* Ni5Co7 (space group Pmm2, #25): DFT-PBEsol a 2.443 angstrom, unit-cell edge length b 7.360 angstrom, lattice parameter c 6.934 angstrom
* Zn2Cd2S3Te (space group P3m1, #156), P_Te defect (next to 1 Cd and 3 Zn), 1 of 6 replaced: DFT-r2SCAN a 4.045 angstrom, lattice parameter c 27.19 angstrom, avg. dopant–NN distance (4 neighbors) 2.344 angstrom, lattice volume change on a per-atom basis -2.081 %
* ordered ZrIn0.5Al0.5 (space group P4/mmm, #123): DFT-r2SCAN a 3.072 angstrom, lattice parameter c 8.723 angstrom, ρ_calc 6.540 g/cm3, mean nearest-neighbour (NN) spacing 2.989 angstrom, average bond length from Al to its 12 closest atoms 2.998 angstrom
* HgLiCsSe2 (space group I-4m2, #119), Zn_Li defect, 1 of 5 replaced: DFT-r2SCAN a 4.477 angstrom, lattice parameter c 14.78 angstrom, avg. dopant–NN distance (4 neighbors) 2.538 angstrom, lattice volume change on a per-atom basis 2.794 %
* CuAuPdSc (space group I-4m2, #119): DFT-r2SCAN a 3.972 angstrom, lattice parameter c 7.978 angstrom
* Sc3GeN2 (space group P63/mmc): DFT-r2SCAN a 3.221 angstrom, lattice parameter c 18.67 angstrom
* AlPtCa (space group P4/nmm, #129), Hf_Ca defect, 1 of 8 replaced: DFT-r2SCAN a 4.187 angstrom, lattice parameter c 6.956 angstrom, avg. dopant–NN distance (9 neighbors) 3.049 angstrom, lattice volume change on a per-atom basis -3.304 %
* CoLa2CaO6 (space group R-3, #148), Zr_La defect, 1 of 8 replaced: DFT-r2SCAN a 5.718 angstrom, lattice parameter c 13.47 angstrom, avg. dopant–NN distance (6 neighbors) 2.153 angstrom, lattice volume change on a per-atom basis -0.102 %
* 5H-AlCaSi, Sn_Si defect (site 3 of 3), 1 of 20 replaced: DFT-r2SCAN a 4.206 angstrom, lattice parameter c 21.94 angstrom, avg. dopant–NN distance (3 neighbors) 2.587 angstrom, lattice volume change on a per-atom basis 0.839 %
* W4NbTa2 (space group Cm, #8): DFT-r2SCAN a 4.572 angstrom, unit-cell edge length b 3.204 angstrom, lattice parameter c 16.10 angstrom
* 2H-CuAlO2 (space group P63/mmc), Ru substituting for Al, 5.56% Ru: DFT-r2SCAN a 2.861 angstrom, lattice parameter c 11.30 angstrom, avg. dopant–NN distance (6 neighbors) 2.041 angstrom, lattice volume change on a per-atom basis 1.139 %
* Rh2ScSi2 (space group I4/mmm, #139), Pt_Rh defect, 1 of 10 replaced: DFT-r2SCAN a 3.967 angstrom, lattice parameter c 9.821 angstrom, avg. dopant–NN distance (4 neighbors) 2.413 angstrom, lattice volume change on a per-atom basis 0.269 %